First-principles data

HfNi15Cu14H16 (P4) | r²SCAN | energy relative to the most stable decomposition products: 36 meV per atom | D(EF): 0.29 per eV per atom
AuInO2 (R-3m) | r²SCAN+rVV10 (remark: with spin-orbit coupling) | energy relative to the most stable decomposition products: 54 meV per atom
Zn47Cr15Zr2N64 (Cm) | r²SCAN | energy relative to the most stable decomposition products: 17 meV per atom
CuRu2I6 (Cm) | r²SCAN (remark: with spin-orbit coupling) | energy relative to the most stable decomposition products: 44 meV per atom